[DFT (PBEsol)] Be1 C1 Ge1 Te1 (I2_12_12_1), biaxially strained by +3% in the ordered crystal's own (010) plane (remark: doubtful: the average over energy may be far from the value at the Fermi level itself, and can even change the other way): density of states within about 0.4 eV of the Fermi energy = 0.190 states/eV per atom
[LAK] PtPdGeSi (Pmn21): density of states within about 0.4 eV of the Fermi energy = 0.250 states/eV per atom
[DFT (PBE)] A15 Ti3Ir, neutral vacancy on the Ir sublattice, supercell size: 32 atoms: density of states within about 0.4 eV of the Fermi energy = 1.373 states/eV per atom
[PBE+D3(BJ)] As2 Ga2 In1 Sb1 (P3m1), neutral Sb-on-In antisite defect, supercell size: 24 atoms: density of states within about 0.4 eV of the Fermi energy = 0.163 states/eV per atom
[DFT (PBE)] Hf7TiC4N4 (Pmm2), Zr substituting for Hf (site 5 of 5), 1 in 14: density of states within about 0.4 eV of the Fermi energy = 0.197 states/eV per atom
[DFT (PBEsol)] Ca1 Cu7 Hf1 Hg3 (Pm): density of states within about 0.4 eV of the Fermi energy = 0.475 states/eV per atom
[DFT (PBEsol)] SrPb3 (Pm-3m): density of states within about 0.4 eV of the Fermi energy = 0.405 states/eV per atom
[DFT (LDA)] S1 Se1 Ti1 (P-3m1): density of states within about 0.4 eV of the Fermi energy = 0.307 states/eV per atom
[DFT (r2SCAN)] Al2 As1 Ga2 N2 P1 (P2), Sb at the P position, 1 in every 4 substituted (remark: doubtful): density of states within about 0.4 eV of the Fermi energy = 0.089 states/eV per atom
[DFT (PBEsol)] C4 Nb1 W1 Zr2 (P-1): density of states within about 0.4 eV of the Fermi energy = 0.323 states/eV per atom
[PBE+D3(BJ)] AgO (P42/mmc), under -0.8% of biaxial strain in the (001) plane (remark: doubtful: the average over energy may be far from the value at the Fermi level itself, and can even change the other way): density of states within about 0.4 eV of the Fermi energy = 0.508 states/eV per atom
[DFT (LDA)] Co1 Pt1 Si4 (P4/mmm): density of states within about 0.4 eV of the Fermi energy = 0.222 states/eV per atom
[PW91] C1 Hf1 N1 Nb1 (R3m): density of states within about 0.4 eV of the Fermi energy = 0.316 states/eV per atom
[DFT (PBE)] Mo1 N2 Ta1 (P-6m2), neutral vacancy on the Mo sublattice, supercell size: 36 atoms: density of states within about 0.4 eV of the Fermi energy = 0.206 states/eV per atom
[SCAN] Au3 Ge4 Pd1 Sr2 (C222): density of states within about 0.4 eV of the Fermi energy = 0.370 states/eV per atom
[rev-vdW-DF2] GeSb2Te4 (R-3m), Al substituting for Ge, 1 in 4: density of states within about 0.4 eV of the Fermi energy = 0.425 states/eV per atom
[DFT (PBE)] C1 Ge7 (P-3m1), neutral Ge interstitial, supercell size: 48 atoms: density of states within about 0.4 eV of the Fermi energy = 0.145 states/eV per atom
[DFT (PBEsol)] Si8 Ti5 V3 (Cmmm): density of states within about 0.4 eV of the Fermi energy = 0.670 states/eV per atom
[DFT (LDA)] Ge4 Pb1 Pd8 Sn3 (Cm): density of states within about 0.4 eV of the Fermi energy = 0.279 states/eV per atom, Pd2SnGe–Pd2PbGe mixing energy (Pmn21 endmembers as reference) = 2.631 meV per atom
[DFT (PBE)] C7 Ta5 Zr2 (C2/m), B at the C position (site 3 of 4), 1 in every 21 substituted: density of states within about 0.4 eV of the Fermi energy = 0.290 states/eV per atom
[optB88-vdW] HfReSi (P31m), neutral Hf vacancy, 27-atom cell: density of states within about 0.4 eV of the Fermi energy = 0.525 states/eV per atom
[DFT (PBEsol)] B2 RuAl (Pm-3m), neutral Ru vacancy, 32-atom cell: density of states within about 0.4 eV of the Fermi energy = 0.709 states/eV per atom
[optB88-vdW] Cu2 Sb2 Sr1 (P4/nmm), neutral vacancy on the Sb sublattice (5-fold site), supercell size: 30 atoms: density of states within about 0.4 eV of the Fermi energy = 0.283 states/eV per atom
[DFT (PBEsol)] Au1 Cu1 Sn2 (R3), Ga at the Au position (site 1 of 3), 1 in every 6 substituted: density of states within about 0.4 eV of the Fermi energy = 0.357 states/eV per atom